{"compound": "ruthenium monoaluminide", "space_group": "Pm-3m", "system": "one B atom captured by the Al monovacancy, B adjacent to 8 Ru and 6 Al", "method": "r2SCAN", "B vibrational energy ħω (lowest of three modes, frozen host lattice) [meV]": 25, "B vibrational energy ħω (middle of three modes, frozen host lattice) [meV]": 25, "vibrational quantum hν of B in a rigid host (stiffest of three modes) [meV]": 25}
{"compound": "Co", "space_group": "P63/mmc", "system": "B migration by the interstitial mechanism, ferromagnetic, at the highest saddle for diffusion in three dimensions, B next to 3 Co", "method": "RPBE", "energy ħω of the lower of the two B modes transverse to the diffusion path (frozen lattice) [meV]": 86, "higher B vibrational frequency ħω normal to the jump path in a rigid host lattice [meV]": 86}
{"compound": "tantalum(IV) carbide", "space_group": "Fm-3m", "system": "B_i, most favorable position, B surrounded by 3 C and 1 Ta atoms", "method": "r2SCAN", "B vibrational energy ħω (lowest of three modes, frozen host lattice) [meV]": 84, "B vibrational energy ħω (middle of three modes, frozen host lattice) [meV]": 84, "vibrational quantum hν of B in a rigid host (stiffest of three modes) [meV]": 96}
{"compound": "Ti2AlC", "space_group": "P6_3/mmc", "system": "interstitial boron (B_i) diffusion, at the highest saddle for diffusion within the (001) plane, B next to 3 Al and 2 Ti, host Al displaced off the lattice sites", "method": "r2SCAN", "energy ħω of the lower of the two B modes transverse to the diffusion path (frozen lattice) [meV]": 39, "higher B vibrational frequency ħω normal to the jump path in a rigid host lattice [meV]": 68}
{"compound": "copper", "space_group": "Fm-3m", "system": "B_i, B at its preferred site, with 6 Cu in its coordination shell", "method": "r2SCAN", "B vibrational energy ħω (lowest of three modes, frozen host lattice) [meV]": 75, "B vibrational energy ħω (middle of three modes, frozen host lattice) [meV]": 75, "vibrational quantum hν of B in a rigid host (stiffest of three modes) [meV]": 75}